Within PBE, tetragonal PZO [P4mm, No. 99] is found to have an E − E(Pm-3m) of -37.90 meV/atom.

Within revPBE, orthorhombic antimony [Cmmm, No. 65] (remark: doubtful: it includes the strain energy of another functional's geometry) is found to have an E − E(Pm-3m) of -17.16 meV/atom.

Within MACE-MPA-0+D3(BJ) (machine-learned potential), SrZrO3 [Pnma] is found to have an E − E(Pm-3m) of -62.63 meV/atom.

Within PET-MAD-S 1.6 (machine-learned potential), bcc Si [Im-3m] is found to have an E − E(Pm-3m) of 261.8 meV/atom.